Formula, System, Functional, Remark, Core-level Hf 4f7/2 binding-energy shift (relative to the substrate's own line) [eV]
bare monoclinic HfO2(001), "surface Hf atom (bonded to 6 O, and to F of the adsorbate; 1.1 Å below the adsorbate-free surface's top heavy atom) beside reacted MoF6 (split into F4Mo (on Hf and O) and 2 × F (on Hf)), coverage 0.95 per nm²", PBEsol ΔSCF on r2SCAN+rVV10 geometries, "its lab check passed, but had no case like this; the surface is metastable, as it has a lower form; other products may be lower; less sure for a transition metal in a compound", 0.00